Compound & System & Functional & Remark & Result \\
\hline
amorphous In-Ga-Zn-O (In:Ga:Zn = 1:3:6) & O atom (bonded to 1 In, 1 Ga and 1 Zn at 1.82 to 2.17 Å), non-defective cell, melt-quench realization 8 & LAK on r²SCAN geometries & such values missed their lab check; a learned potential made the glass & ¹⁷O quadrupolar coupling constant C_Q 5.13 MHz \\
amorphous InZnO_x (In/Zn = 1/3) & O atom (neighbours Zn at 1.92 Å (which has 4 O), Zn at 1.93 Å (4 O), Zn at 1.96 Å (3 O), Zn at 1.97 Å (4 O); 2.51 Å from the defect) at an O vacancy holding two H (charge 0; as two H on metals; the missing O was bonded to 1 In and 3 Zn; nearest metals In at 2.0 Å, Zn at 2.1 Å, Zn at 2.1 Å, Zn at 2.3 Å and In at 3.3 Å) & r²SCAN & such values missed their lab check; a learned potential made the glass & ¹⁷O quadrupolar coupling constant C_Q -0.94 MHz; quadrupolar asymmetry 0.38 \\
amorphous InGaO_x (In/Ga = 3/1) & O atom (bonded to 3 In and 1 Ga; 3.97 Å from the defect) at interstitial H (charge +1; as a hydroxyl; nearest metals Ga at 2.5 Å, In at 2.5 Å, In at 2.6 Å, In at 2.6 Å and In at 3.1 Å) & HSE06 on r²SCAN geometries & such values missed their lab check; a learned potential made the glass & ¹⁷O quadrupolar coupling constant C_Q 1.93 MHz \\
amorphous Ga-Zn oxide (Ga:Zn = 1:2) & O atom (neighbours Ga at 1.89 Å (which has 3 O), Ga at 1.89 Å (5 O), Zn at 1.96 Å (4 O); 3.18 Å from the defect) at an O vacancy (charge 0; the missing O was bonded to 2 Ga and 1 Zn; nearest metals Zn at 1.5 Å, Ga at 1.9 Å, Ga at 2.4 Å, Ga at 2.9 Å and Zn at 3.2 Å) & HSE06 on r²SCAN geometries & such values missed their lab check; a learned potential made the glass; includes a lasting rearrangement of the glass & ¹⁷O quadrupolar coupling constant C_Q 3.73 MHz; quadrupolar asymmetry 0.60 \\
amorphous In-Ga-Zn oxide (In:Ga:Zn = 10:1:1) & O atom (bonded to 3 In; 3.98 Å from the defect) at interstitial H (charge +1; as a hydroxyl; nearest metals In at 2.6 Å, Ga at 2.7 Å, In at 2.7 Å, In at 3.3 Å and In at 3.4 Å) & LAK on r²SCAN geometries & such values missed their lab check; a learned potential made the glass; includes a lasting rearrangement of the glass & ¹⁷O quadrupolar coupling constant C_Q 4.05 MHz \\
amorphous In-Ga-Zn-O (In:Ga:Zn = 2:1:2) & O atom (bonded to 1 In, 1 Ga and 2 Zn at 1.84 to 2.39 Å), non-defective cell, melt-quench realization 6 & r²SCAN with semicore states & such values missed their lab check; a learned potential made the glass & ¹⁷O quadrupolar coupling constant C_Q 4.26 MHz \\
amorphous In2O3 & O atom (bonded to 3 In; 1.76 Å from the defect) at interstitial H (charge -1; as a hydroxyl; nearest metals In at 2.4 Å, In at 2.6 Å, In at 2.6 Å, In at 2.9 Å and In at 2.9 Å) & r²SCAN & such values missed their lab check; a learned potential made the glass; it may ionize in a larger cell; metals trap two of the electrons, and in HSE06 such forms are almost never as stable as charge +1; includes a lasting rearrangement of the glass & ¹⁷O quadrupolar coupling constant C_Q 5.21 MHz; quadrupolar asymmetry 0.17 \\
amorphous Ga-Zn oxide (Ga:Zn = 2:1) & O atom (bonded to 2 Ga and 1 Zn; 3.63 Å from the defect) at interstitial H (charge +1; as a hydroxyl; nearest metals Ga at 2.4 Å, Ga at 2.4 Å, Ga at 2.6 Å, Ga at 2.9 Å and Ga at 2.9 Å) & r²SCAN & such values missed their lab check; a learned potential made the glass; includes a lasting rearrangement of the glass & ¹⁷O quadrupolar coupling constant C_Q 6.21 MHz; quadrupolar asymmetry 0.33 \\